Simulation summary

CaNiN [P42/mmc], Pd substituting for Ni, 25% Pd
functional: DFT-PBEsol
average DOS within approximately ±0.4 eV of the Fermi level: 0.473 states/eV per atom

HfZrCS [P6<sub>3</sub>mc], S-site Cl, 1 of 8 replaced
functional: hybrid DFT (HSE06)
average DOS within approximately ±0.4 eV of the Fermi level: 0.213 states/eV per atom

Mg2VRh5B2 [P4/mbm], Ta substituting for V, 1 in 4
functional: DFT (r2SCAN)
average DOS within approximately ±0.4 eV of the Fermi level: 0.330 states/eV per atom
spin polarization P close to the Fermi level: 31.59 %
cell spin magnetic moment: 2.423 Bohr magnetons
largest single-site spin moment (m<sub>max</sub>): 1.099 Bohr magnetons

CeCoSi<sub>2</sub> [Cmcm], Si-site Al (3-fold site), 1 of 16 replaced
functional: SOGGA
remark: doubtful: the result may have an error that comes from the set-up or the analysis
average DOS within approximately ±0.4 eV of the Fermi level: 1.174 states/eV per atom

USiS [P4/nmm], neutral H interstitial, 24-site supercell
functional: BEEF-vdW
average DOS within approximately ±0.4 eV of the Fermi level: 1.435 states/eV per atom
spin polarization P close to the Fermi level: 66.08 %
cell spin magnetic moment: 15.38 Bohr magnetons
largest single-site spin moment (m<sub>max</sub>): 1.891 Bohr magnetons

Ti<sub>6</sub>AsPO [Cm]
functional: mBEEF
average DOS within approximately ±0.4 eV of the Fermi level: 0.650 states/eV per atom

Hf<sub>4</sub>GePN<sub>2</sub> [P-6m2]
functional: WC
average DOS within approximately ±0.4 eV of the Fermi level: 0.332 states/eV per atom

NbCuIn<sub>2</sub> [P4/mmm], Nb-site Mo, 1 of 8 replaced
functional: hybrid DFT (HSE06)
average DOS within approximately ±0.4 eV of the Fermi level: 0.218 states/eV per atom

SrLaPt<sub>2</sub>P<sub>2</sub> [P6<sub>3</sub>/mmc], neutral O interstitial, 36-site supercell
functional: MS0
average DOS within approximately ±0.4 eV of the Fermi level: 0.291 states/eV per atom

Au<sub>3</sub>Ag<sub>12</sub>Cu [P4/mmm]
functional: DFT (r2SCAN)
remark: doubtful
average DOS within approximately ±0.4 eV of the Fermi level: 0.278 states/eV per atom

ordered Mg<sub>0.8</sub>Zn<sub>0.2</sub>Cu [P4/mmm], neutral Mg-on-Zn antisite, 40-site supercell
functional: r2SCAN+D3(BJ)-ATM
average DOS within approximately ±0.4 eV of the Fermi level: 0.273 states/eV per atom

NaBaNb<sub>2</sub>O<sub>6</sub> [P4/mmm]
functional: vdW-DF-C09
average DOS within approximately ±0.4 eV of the Fermi level: 0.173 states/eV per atom

Ir<sub>7</sub>In [Fm-3m]
functional: vdW-DF-cx
average DOS within approximately ±0.4 eV of the Fermi level: 0.833 states/eV per atom

SrRh<sub>2</sub>SiAs [I4mm]
functional: HISS
average DOS within approximately ±0.4 eV of the Fermi level: 0.316 states/eV per atom

ordered Hf<sub>0.5</sub>Ti<sub>0.5</sub>Ag [P4mm]
functional: r2SCAN+D3(BJ)-ATM+SOC
average DOS within approximately ±0.4 eV of the Fermi level: 0.535 states/eV per atom

ScIn2S4 [Imma], neutral Sc-on-In antisite (4-fold site), 28-atom cell
functional: HSE03
average DOS within approximately ±0.4 eV of the Fermi level: 0.340 states/eV per atom